tetragonal As1 Cu3 Te4 (I-42m) (shear strain of +3% between the [110] and [001] directions) was studied in DFT (r2SCAN), where its mean nearest-neighbor separation equals 2.554 Å, its shortest As–neighbor distance in the first coordination shell equals 2.675 Å and its first-shell As bond distance (max.) equals 2.720 Å.